First-principles data

formula	symmetry	case	functional	energy relative to the unstrained structure [meV per atom]	shear component of the stress tensor [GPa]
Al3Ga4SbAs6	R3m, #160	sheared by +0.75% between the [11-20] and [0001] axes	GGA-PBEsol	0.138	0.253